Computed values

Compound  Space group  Theory  Mixing enthalpy with respect to Pm-3m KNbO3 and Pm-3m NaNbO3 [meV atom⁻¹]
tetragonal ordered K0.5Na0.5NbO3  P4/mmm  HSE06  1.546